We ran r2SCAN on Y$_{3}$GaN$_{2}$ [No. 194] and found that its mean atomic volume is 18.0 Å³/atom.
When hexagonal BaZrSe$_{3}$ is calculated with r²SCAN+rVV10, the formation enthalpy is -1.89 eV per atom.